Computed values

- ordered Hg₀.₂₅Cd₀.₇₅Cl₂ (R3̄m): r2SCAN non-SOC r2SCAN band gap 2.94 eV
- Y₂S (P3̄m1): r²SCAN+rVV10 Y–S nearest-neighbor distance 2.72 Å
- La₆PtS₅ (C2/m): r²SCAN+rVV10 stiffness coefficient c46 15.8 GPa
- Ba₃YMo₂O₉ (Cm): HSE06 calculated smallest direct gap 1.60 eV
- MnCoNi₂ (I4/mmm): r2SCAN local magnetic moment on Mn 3.48 μB, local magnetic moment on Co 2.05 μB, local magnetic moment on Ni 0.76 μB
- Cu₂Au₄AlSn (R3̄m): r2SCAN occupation n_3d per Cu atom 9.8, DOS-weighted average of E − EF over occupied Cu 3d states -2.72 eV, occupation n_5d per Au atom 9.7, DOS-weighted average of E − EF over occupied Au 5d states -5.36 eV, occupation n_3p per Al atom 2.6, DOS-weighted average of E − EF over occupied Al 3p states -4.60 eV
- Zr₂GeAs₃ (P4̄m2): r2SCAN ρλ figure of merit along the worst transport axis 81.3 ×10⁻¹⁶ Ω m²
- Y₃CuO (Cmcm): r2SCAN mean atoms-in-molecules (AIM) basin volume for Y 18.5 Å^3, mean atoms-in-molecules (AIM) basin volume for Cu 31.3 Å^3, mean atoms-in-molecules (AIM) basin volume for O 14.0 Å^3
- Ba2InGaS5 (Cmc21): r²SCAN+rVV10 shifted to the HSE06 gap refractive index n along [100] at λ = 589 nm 2.49, refractive index at 589 nm for light polarized along b 2.41, nc(589 nm) 2.44
- RbErZnTe3 (Cmcm): r²SCAN+rVV10 Zn–Te nearest-neighbor distance 2.63 Å, Er–Te nearest-neighbor distance 3.05 Å, Rb–Te nearest-neighbor distance 3.65 Å
- Cs₂CaCoCl₆ (Fm3̄m): HSE06 calculated VBM–CBM gap 4.49 eV
- AgRuF₅ (C2/c): r2SCAN T_MFA 60 K, Curie-Weiss temperature θCW -59 K, magnon bandwidth 16 meV, spin-wave velocity vsw (maximum) 8.9 km s⁻¹, min. magnon speed 0.85 km s⁻¹
- Np₂Co₂In (P4/mbm): r2SCAN ρλ figure of merit along the worst transport axis 19.1 ×10⁻¹⁶ Ω m², degree of transport spin polarisation -44 %
- YIn₂Ga (P4/mmm): r2SCAN shortest In–In bond length 3.13 Å, Y–Ga nearest-neighbor distance 3.13 Å
- CaPtGa (Pnma): r2SCAN Ga quadrupolar coupling constant CQ (absolute value) 15.0 MHz, highest-frequency Ga NQR line 7.99 MHz
- Sr₂Mg₄InSn₃ (P4̄m2): r2SCAN Sr-4d N(EF) per eV per Sr atom 0.18, In-5s N(EF) per eV per In atom 0.099, In-5p N(EF) per eV per In atom 0.35, Sn-5s N(EF) per eV per Sn atom 0.018, Sn-5p N(EF) per eV per Sn atom 0.38
- InGa₃Sn₃ (R3̄): r2SCAN shortest Ga–Ga bond length 2.67 Å, In–Ga nearest-neighbor distance 2.90 Å, Ga–Sn nearest-neighbor distance 2.93 Å
- SrPd₂Ga₅ (Immm): r2SCAN occupation n_4d per Pd atom 9.3, DOS-weighted average of E − EF over occupied Pd 4d states -3.85 eV, occupation n_4s per Ga atom 1.1, DOS-weighted average of E − EF over occupied Ga 4s states -6.34 eV, occupation n_4p per Ga atom 2.1, DOS-weighted average of E − EF over occupied Ga 4p states -3.42 eV
- CsInP2S7 (C2): r²SCAN with spin–orbit coupling SOC-induced valence-band spin splitting 0.00 meV, energy separation of the spin-split conduction bands 4 meV
- PbSnBrCl₃ (Cmcm): r²SCAN+rVV10 m*e (∥ layers) 0.28 m_0, electron effective mass for density of states calculations 2.0 m_0, CB effective density of states at room temperature 7.2e+19 per cm³, energy separation to the next conduction band 0.99 eV, hole mass 0.73 m_0, hole mass mh along the layers 0.49 m_0
- Ca₂Pd₆B (Fm3̄m): r2SCAN wavelength at the reflectance minimum 460 nm, minimum reflectance of the dip 45 %
- BaCaZn₂Ga₂ (P3̄m1): r2SCAN color coordinate L* 79, color coordinate a* -2, colour coordinate b* 7, CIELAB chroma C* 7
- Sr₂YCu₂CoO₇ (Fmmm): r²SCAN+U calculated VBM–CBM gap 0.47 eV
- WRh₃Ga₂ (P4/mmm): r2SCAN mean atoms-in-molecules (AIM) basin volume for W 14.3 Å^3, mean atoms-in-molecules (AIM) basin volume for Rh 15.8 Å^3, mean atoms-in-molecules (AIM) basin volume for Ga 10.7 Å^3
- Eu(TeO₃)Br (Pnma), 151Eu Mössbauer spectrum: r2SCAN Eu isomer shift relative to EuF₃ 1.1 mm/s
- FeNbTe₄ (Pmn2₁): r²SCAN+rVV10 occupation n_3d per Fe atom 6.8, DOS-weighted average of E − EF over occupied Fe 3d states -2.51 eV, occupation n_4d per Nb atom 4.3, DOS-weighted average of E − EF over occupied Nb 4d states -2.61 eV, occupation n_5s per Te atom 1.8, DOS-weighted average of E − EF over occupied Te 5s states -11.50 eV
- zinc hexafluorosilicate (ZnSiF₆) (R3̄): r2SCAN mean atoms-in-molecules (AIM) basin volume for Zn 8.4 Å^3, mean atoms-in-molecules (AIM) basin volume for Si 2.3 Å^3, mean atoms-in-molecules (AIM) basin volume for F 12.9 Å^3
- LaCr2C2 (Fddd): r²SCAN with spin–orbit coupling orbital moment μL of Cr for b-axis magnetisation -0.017 μB, μ_orb of Cr (spins ∥ c) -0.024 μB
- CsMoO₂(NO₃)₃ (C2): r2SCAN stiffness coefficient c44 4.6 GPa, stiffness coefficient c55 5.9 GPa, stiffness coefficient c66 7.3 GPa, stiffness coefficient c15 -3.1 GPa, stiffness coefficient c25 0.0 GPa, stiffness coefficient c35 -1.3 GPa
- Cs₆AgAu₂Br₃ (C2/m): r²SCAN+rVV10 hull distance 106 meV per atom, E_coh per atom 2.69 eV atom⁻¹, density ρ 4.50 g/cm^3, ΔHf (incl. SOC) -1.012 eV atom⁻¹
- Gd5Ge3O (P63/mcm): r2SCAN ΔHf -1.43 eV atom⁻¹
- BaIn₂Sb₂ (R3̄m): r²SCAN+rVV10 optical absorption per unit volume of a small spherical particle in water between 400 and 700 nm 8.9 μm²/μm³, optical absorption per unit volume of a small spherical particle in water between 700 and 1350 nm 1.4 μm²/μm³